Within HSE06 ΔSCF on r2SCAN+rVV10 geometries, an Al atom (in C2H6Al; bonded to 2 C, and to 2 P of the surface) of the adsorbed product of the step AlMe3 → AlMe2* + Me* on clean InP(110) slab (areal coverage of 0.68 per square nanometer) (remark: not checked against measurements; the product may have lower forms) is found to have an Al 2p3/2 core-level shift vs. Al bonded to 3 C in gas-phase Al(CH3)3 of -1.38 eV.

Within r2SCAN, an In atom (bonded to 5 O; 3.45 Å from the defect) at an O vacancy (charge +2; the missing O was bonded to 1 In and 2 Zn; nearest metals Zn at 2.2 Å, In at 2.2 Å, Zn at 2.2 Å, Zn at 2.5 Å and Zn at 2.8 Å) in amorphous In-Zn oxide (In:Zn = 1:3) (remark: not checked against measurements; a learned potential made the glass; without the cell's charged background, about 0.2 eV higher per unit of positive charge; with the core hole its sign may differ) is found to have an In 1s binding energy shift in the initial-state approximation, relative to the In mean in the pristine film of 0.18 eV and an initial-state In 1s core-level binding energy shift relative to the same atom in the defect-free structure of 0.04 eV.

The gallium-nitrogen pair (Ga$_{Hf}$–N$_{O}$) in HZO in Pc (polar orthorhombic phase, Hf and Zr in alternate (001) planes, charge -1, spin 1/2, on the O site with 2 Hf and 1 Zr at a mean 2.11 Å, about C1 symmetry, nucleus: Ga with 1 N at 1.95 Å and 5 O at 2.00 to 2.15 Å, part of the defect, 1.95 Å from the atom with the most spin) was studied in DD-PBE0 on HSE06 geometries (remark: this charge is never the stable one; the isotropic part lacks core polarization), where its ⁶⁹Ga isotropic hyperfine coupling equals -167 MHz and its ⁶⁹Ga anisotropic hyperfine parameter b (A∥ = a + 2b) equals 2.62 MHz.

interstitial H in a non-crystalline In-Hf-Zn mixed oxide (In:Hf:Zn = 3:1:2 by moles of metal) (mean over sites, Fermi level at the conduction band minimum, against ½H$_{2}$) was studied in DD-PBE0 (remark: a learned potential made the glass; not checked against measurements), where its E$_{form}$, charge state +1 equals -0.17 eV and its formation energy of the defect with charge -1 (non-hydride configurations excluded at charge -1) equals 0.37 eV.